{"compound": "ordered Hf0.25Zr0.75N", "space_group": "Cmmm", "method": "vdW-DF-C09", "density of states N(E) averaged over approximately E_F ± 0.2 eV [states/eV per atom]": 0.320}
{"compound": "niobium monocarbide", "space_group": "P63/mmc", "system": "at 10 GPa", "method": "DFT (PBE)", "density of states N(E) averaged over approximately E_F ± 0.2 eV [states/eV per atom]": 0.444, "average v_F [10⁵ m/s]": 5.935, "enthalpy difference with respect to the zincblende (ZB) structure [meV per atom]": -482.7}
{"compound": "TaW2Mo2C5", "space_group": "P3m1", "system": "at 1.5 GPa", "method": "DFT (r2SCAN)", "density of states N(E) averaged over approximately E_F ± 0.2 eV [states/eV per atom]": 0.262}
{"compound": "Pd3AuSn2", "space_group": "P-3m1", "system": "-2% uniaxial strain along [1-100]", "method": "PW91", "density of states N(E) averaged over approximately E_F ± 0.2 eV [states/eV per atom]": 0.321, "energy relative to the unstrained structure [meV per atom]": 1.683, "uniaxial tensile stress (negative in compression) [GPa]": -1.561}
{"compound": "Sb2S2Te", "space_group": "I4/mmm", "method": "r2SCAN+D3(BJ)", "remark": "doubtful", "density of states N(E) averaged over approximately E_F ± 0.2 eV [states/eV per atom]": 0.102}
{"compound": "MnCoNiPb", "space_group": "F-43m", "method": "DFT (r2SCAN)", "density of states N(E) averaged over approximately E_F ± 0.2 eV [states/eV per atom]": 0.225, "average v_F [10⁵ m/s]": 7.597, "near-E_F spin polarization [%]": 46.44, "maximum atom-resolved spin moment [μ_B]": 3.884}
{"compound": "cubic Rb3Bi", "space_group": "Fm-3m", "method": "RPBE", "density of states N(E) averaged over approximately E_F ± 0.2 eV [states/eV per atom]": 0.048}
{"compound": "MoAl2", "space_group": "I4/mmm", "method": "PBE+SOC", "density of states N(E) averaged over approximately E_F ± 0.2 eV [states/eV per atom]": 0.896, "average v_F [10⁵ m/s]": 3.042}